{"formula": "Ca2Pt5P2", "sg": "P4/mmm", "xc": "hybrid DFT (HSE06)", "near-Fermi-level density of states (DOS, window half-width ≈ 0.4 eV) [states/eV per atom]": 0.251}
{"formula": "Y2RuNi", "sg": "Fm-3m", "xc": "DFT (PBEsol)", "near-Fermi-level density of states (DOS, window half-width ≈ 0.4 eV) [states/eV per atom]": 0.545}
{"formula": "Zr4RhCu3", "sg": "R-3m", "case": "Au substituting for Rh, 1 in 4", "xc": "r2SCAN+SOC", "near-Fermi-level density of states (DOS, window half-width ≈ 0.4 eV) [states/eV per atom]": 0.883}
{"formula": "AuCTi3", "sg": "Cmcm, No. 63", "case": "V(Au)⁰ defect, 30-atom cell", "xc": "SOGGA11", "near-Fermi-level density of states (DOS, window half-width ≈ 0.4 eV) [states/eV per atom]": 0.803}
{"formula": "Ti3FePd12", "sg": "P-6m2", "case": "neutral Fe-on-Ti antisite (site 2 of 2), 48-atom cell", "xc": "optPBE-vdW", "near-Fermi-level density of states (DOS, window half-width ≈ 0.4 eV) [states/eV per atom]": 0.676, "spin polarization P close to the Fermi level [%]": -23.30, "total spin magnetic moment of the cell [μ_B]": 17.52, "highest spin magnetic moment among all atomic sites [μ_B]": 3.307}
{"formula": "hexagonal vanadium diboride", "case": "N(B) defect, 1 in 16", "xc": "r2SCAN+SOC", "near-Fermi-level density of states (DOS, window half-width ≈ 0.4 eV) [states/eV per atom]": 0.487}
{"formula": "As8Au3Ni", "sg": "R-3, No. 148", "case": "V(Au)⁰ defect, 24-atom cell", "xc": "DFT (r2SCAN)", "near-Fermi-level density of states (DOS, window half-width ≈ 0.4 eV) [states/eV per atom]": 0.377}
{"formula": "TaCoAl5", "sg": "P4/mmm", "case": "neutral Ta vacancy, 28-atom cell", "xc": "r2SCAN+rVV10", "near-Fermi-level density of states (DOS, window half-width ≈ 0.4 eV) [states/eV per atom]": 0.359}
{"formula": "AlCTi3", "sg": "R-3m, No. 166", "case": "Se(C) defect, 1 in 7", "xc": "hybrid DFT (HSE06)", "near-Fermi-level density of states (DOS, window half-width ≈ 0.4 eV) [states/eV per atom]": 0.543}
{"formula": "Mg2Cu3Ge", "sg": "P63/mmc", "case": "Ni substituting for Cu, 1 in 18", "xc": "WC", "near-Fermi-level density of states (DOS, window half-width ≈ 0.4 eV) [states/eV per atom]": 0.225}
{"formula": "Co3Pt13", "sg": "Amm2, No. 38", "case": "V(Co)⁰ defect (next to 2 Co and 10 Pt), 32-atom cell", "xc": "DFT (PBEsol)", "near-Fermi-level density of states (DOS, window half-width ≈ 0.4 eV) [states/eV per atom]": 1.378, "spin polarization P close to the Fermi level [%]": -28.56, "total spin magnetic moment of the cell [μ_B]": 16.81, "highest spin magnetic moment among all atomic sites [μ_B]": 2.150}
{"formula": "Al2AuCaPd", "sg": "Fmm2, No. 42", "xc": "DFT (PBEsol)", "near-Fermi-level density of states (DOS, window half-width ≈ 0.4 eV) [states/eV per atom]": 0.486}
{"formula": "Ca2Ni4InSb3", "sg": "P-4m2", "xc": "r2SCAN+rVV10", "near-Fermi-level density of states (DOS, window half-width ≈ 0.4 eV) [states/eV per atom]": 0.524}
{"formula": "CHfN2Nb3", "sg": "C2, No. 5", "xc": "DFT (PBEsol)", "near-Fermi-level density of states (DOS, window half-width ≈ 0.4 eV) [states/eV per atom]": 0.403}
{"formula": "Zr5Pt", "sg": "Cmmm", "xc": "DFT (PBEsol)", "near-Fermi-level density of states (DOS, window half-width ≈ 0.4 eV) [states/eV per atom]": 1.129}
{"formula": "AlAu2Ca", "sg": "P63/mmc, No. 194", "case": "Ni(Au) defect, 25% Ni", "xc": "WC", "near-Fermi-level density of states (DOS, window half-width ≈ 0.4 eV) [states/eV per atom]": 0.483}
{"formula": "Fe7Ir", "sg": "I4/mmm, No. 139", "xc": "MS0", "near-Fermi-level density of states (DOS, window half-width ≈ 0.4 eV) [states/eV per atom]": 0.842, "spin polarization P close to the Fermi level [%]": 6.96, "highest spin magnetic moment among all atomic sites [μ_B]": 2.674}
{"formula": "YGe", "sg": "Pnma", "xc": "DFT (LDA)", "near-Fermi-level density of states (DOS, window half-width ≈ 0.4 eV) [states/eV per atom]": 0.500}
{"formula": "F6NbZn", "sg": "R-3, No. 148", "case": "F(i)⁰ defect, 32-atom cell", "xc": "SOGGA", "remark": "doubtful: the average over energy may be far from the value at the Fermi level itself, and can even change the other way", "near-Fermi-level density of states (DOS, window half-width ≈ 0.4 eV) [states/eV per atom]": 0.832}
{"formula": "titanium disilicide", "sg": "C2/c, No. 15", "case": "Hf(Ti) defect, 1 in 10", "xc": "hybrid DFT (HSE06)", "near-Fermi-level density of states (DOS, window half-width ≈ 0.4 eV) [states/eV per atom]": 0.213}
{"formula": "Sn5Ge9Si2", "sg": "Cm", "xc": "hybrid DFT (HSE06)", "near-Fermi-level density of states (DOS, window half-width ≈ 0.4 eV) [states/eV per atom]": 0.050}
{"formula": "tantalum nitride", "sg": "P-62m, No. 189", "case": "Ag(Ta) defect (3-fold site), 11.1% Ag", "xc": "hybrid DFT (HSE06)", "near-Fermi-level density of states (DOS, window half-width ≈ 0.4 eV) [states/eV per atom]": 0.186}
{"formula": "YMnNi4", "sg": "F-43m", "case": "Zr substituting for Y, 1 in 4", "xc": "hybrid DFT (HSE06)", "near-Fermi-level density of states (DOS, window half-width ≈ 0.4 eV) [states/eV per atom]": 0.451, "spin polarization P close to the Fermi level [%]": -29.88, "total spin magnetic moment of the cell [μ_B]": 23.95, "highest spin magnetic moment among all atomic sites [μ_B]": 4.394}
{"formula": "Fe6CoPtNi4", "sg": "Cm", "case": "neutral Fe vacancy (site 6 of 6), 36-atom cell", "xc": "DFT (PBEsol)", "near-Fermi-level density of states (DOS, window half-width ≈ 0.4 eV) [states/eV per atom]": 0.999, "spin polarization P close to the Fermi level [%]": -30.47, "total spin magnetic moment of the cell [μ_B]": 57.3, "highest spin magnetic moment among all atomic sites [μ_B]": 2.798}